First-principles data

* gaseous SOBr2, name: thionyl bromide: G0W0@ωB97X-D3(BJ)//ωB97X-D3(BJ) (remark: not checked against measurements) binding energy of occupied level 10, counted from the highest, with levels of like energy grouped 21.1 eV, binding energy of occupied level 11, counted from the highest, with levels of like energy grouped 24.9 eV, binding energy of occupied level 12, counted from the highest, with levels of like energy grouped 26.1 eV, binding energy of occupied level 13, counted from the highest, with levels of like energy grouped 33.5 eV